DFT results

Crystal & Symmetry & Method & Remark & Surface energy γ [J m⁻²] \\
\hline
triclinic SnZnCu2Te2Se2(-111) surface & P1, No. 1 & r2SCAN meta-GGA & may be polar & 0.40 \\